Calculated properties

| formula | case | theory | remark | result |
|---|---|---|---|---|
| SiClI₂* → SiI₂* + Cl* on the Si-terminated (10-11) surface of hexagonal MoSi₂ | - | RPBE//rev-vdW-DF2 | the surface itself rearranges | ETS − EIS, with the adsorbed reactant as initial state 0.51 eV |
| 2H-tungsten(IV) selenide | interstitial As atom, μi = μi(pure element) for every species | HSE06 | a lower state may be missing; not checked against measurements | midgap formation energy 4.00 eV; favored charge state for the Fermi level at the gap center -1 e; ΔEf(q = +2) with the Fermi energy at the VBM 4.15 eV; ΔEf(q = 0) with the Fermi energy at the VBM 4.26 eV; ΔEf(q = -1) with the Fermi energy at the VBM 4.76 eV |
| amorphous InGaZnO₄ (a-InGaZnO₄) | O atom (bonded to 2 In, 1 Ga and 1 Zn; 3.68 Å from the defect) at interstitial H (charge -1; as H on metal; nearest metals Zn at 1.7 Å, Ga at 1.8 Å, Zn at 2.7 Å, Ga at 2.9 Å and Zn at 3.0 Å) | HSE06 on r²SCAN geometries | such values missed their lab check; a learned potential made the glass; usually not the lowest form at this charge | ¹⁷O quadrupole coupling C_Q (eQV_zz/h) 3.60 MHz |
| NH₂N* dissociation to NH₂* and N* on HfN(100) with mixed Hf/N termination | - | RPBE//rev-vdW-DF2 | not checked against measurements; the program warned about an electronic state | energy of reaction with all species adsorbed separately -1.06 eV |
| the gas-phase reaction HfCl2(NH2)2 → HfCl(NH2)2 + Cl | - | ωB97M-V//PBE0-D3(BJ) | not checked against measurements | ΔH_diss(298 K) of the bond 520.7 kJ mol⁻¹; Gibbs free energy of reaction at 298 K and 1 bar 481 kJ mol⁻¹; Gibbs free energy of reaction at 500 K and 1 bar 454 kJ mol⁻¹; Gibbs free energy of reaction at 700 K and 1 bar 427 kJ mol⁻¹ |
| wurtzite GaN co-doped with Zn (25% of cation sites) and Mo (8.33% of cation sites) | no applied stress, one SQS realization with cell contents Ga₃₂Zn₁₂Mo₄N₄₈, uniformly poled (one domain) | HSE06 | not checked against measurements | stiffness tensor element c11 283 GPa; stiffness tensor element c12 112 GPa; stiffness tensor element c13 90 GPa; stiffness tensor element c33 312 GPa; stiffness tensor element c44 77 GPa |
| gas-phase dissociative electron attachment e⁻ + Mo(O)EtCl → MoEtCl + O⁻ | - | ωB97M-V//ωB97X-D3(BJ) | not checked against measurements; a ground state's spin is unsure | thermodynamic threshold (T = 0 K) 4.78 eV |
| one excess H2O in molecular or dissociated (2 OH) form in a-InGaZnO (In/Ga/Zn = 3/1/2) | Fermi level at the conduction band minimum, against water vapour | HSE06 (relaxed in HSE06) | a learned potential made the glass; not checked against measurements, and a related check on crystals missed; without dispersion | standard deviation over sites beside voids of the formation energy (charge 0, as two hydroxyls) 0.46 eV; standard deviation over sites beside voids of the formation energy (charge 0, as a whole molecule) 0.23 eV |